Calculated properties

PET-OMat-S (machine-learned potential) gives Ca3Co4Ga2 in C2/m a bulk modulus of 64 GPa.
PET-OMat-S (machine-learned potential) gives Au₂Sb₅Se₆Si in #8 (far pair) (remark: doubtful: the cells may differ in a second way, such as a distortion that only some of them made, so their differences needn't come from the stated change) a pair interaction energy (negative = attractive) of 0.118 eV.
PBEsol gives the point defect Pd_Ag in AgMoNb₂Ru₄ in #123 (1 in 4) a lattice constant a of 3.998 Å, a c lattice constant of 7.431 Å, a mean dopant-site bond length (CN = 14) of 2.892 Å and a change in average atomic volume of -1.387 %.
N12-SX predicts that the Cd₄MgS₅ (100) surface in #119 (6.2 Å film) has a calculated Eg^dir of 2.915 eV.
rVV10 predicts that the point defect W_Nb (site 2 of 2) in Nb₂PtS₈Ti in #156 (1 in 8) has a substitutional energy of 1.72 eV.
optPBE-vdW gives Ir₂La₃PtSn₃ in #157 a DOS near EF (about ±0.4 eV) of 0.500 states/eV per atom.
r2SCAN predicts that the neutral point defect v_Sc (site 1 of 2) in AuGaSc in #187 (36-atom cell) has a mean outward relaxation of the nearest neighbours around the defect of -0.126 Å and a maximum host-atom displacement of 0.539 Å.
PBEsol gives the BeF₃Rb (001) surface in #19 (6.3 Å film) an ionization energy of 7.33 eV.
PBEsol predicts that the point defect Cd_Al in paraelectric Al₂BaO₄ (1 in 12) has a total spin magnetic moment of the cell of 1 μ_B and a largest local spin magnetic moment μ_spin of 0.145 μ_B.
HSEsol+SOC predicts that the AgBi₂FS₃ (010) surface in #11 (5.9 Å film) has a conduction band minimum below the vacuum level of 4.43 eV.
DD-RSH-CAM predicts that the point defect Sn_Mo (site 1 of 2) in β′-MoO₃ (1 in 8) (remark: doubtful) has a total spin magnetic moment of the cell of 0.500 μ_B and a largest local spin magnetic moment μ_spin of 0.110 μ_B.
vdW-DF3-opt2 predicts that a neutral Zn-on-Ga antisite in Ir2ZnGa in P4/mmm (32-atom cell, from the pure elements) (remark: doubtful: it includes the strain energy of another functional's geometry) has an E_form of 0.59 eV.
PBEsol+DMFT gives Al₂Fe₃MnZn₂ in #69 a largest screened d-shell local moment in the paramagnetic phase of 2.930 μ_B and a max. instantaneous d moment of 3.207 μ_B.
r2SCAN predicts that AgCu2Al2In2 in Amm2 has a cell volume per atom of 17.3 Å³ per atom.
PET-OMAD-S (machine-learned potential) predicts that the neutral point defect v_Pd in PdRh₂Sn in #139 (32-atom cell, from the pure elements) has an E_form of 1.16 eV.
HSE06 gives a neutral Pt vacancy (site 3 of 3) in PdPt3Ge2 in Pmc21 (24-atom cell, from the pure elements) (remark: doubtful: it includes the strain energy of another functional's geometry) an E_form of 0.85 eV.